Simulation summary

α-cristobalite SiO2(101) surface with 4.9 single silanol groups per nm², C atom (in C16H36MgN4; bonded to 2 N and C; one of 2 alike) of reacted bis(N,N'-diisopropylacetamidinato)magnesium (turned into C16H36MgN4 (with H2 from the slab, on O)), coverage = 0.61/nm2 by HSE06 ΔSCF on r2SCAN+rVV10 geometries (remark: its lab check passed, but had no case like this; other products may be lower) => core-level C 1s binding energy (from the vacuum level of the adsorbate-free surface, calibrated to one measured line) 293.31 eV